Calculated properties

| compound | space group | functional | remark | result |
|---|---|---|---|---|
| LaAlPAs | Cm | DFT-PBEsol | doubtful: the gap is so narrow that the bands may be crossed or inverted | computed bandgap energy 0.05 eV |
| As8Ga7In | R3m, no. 160 | SOGGA | doubtful: it includes the strain energy of another functional's geometry | enthalpy of formation -0.25 eV per atom |